Computed values

PBEsol gives Ca2Zn2In (Immm) an aggregate compressional wave velocity V_P of 4.212 km s⁻¹, a v_t (polycrystal) of 2.412 km s⁻¹ and an elastic Debye temperature θ_D of 278.5 K.